First-principles data

Formula  Space group  Method  Remark  Alloy formation enthalpy from the Pnma parent compounds SnSe and PbSe [meV atom⁻¹]
Sn5Pb3Se8 (tin lead selenide)  Cm  r²SCAN+rVV10  doubtful: it includes the strain energy of another functional's geometry  8.305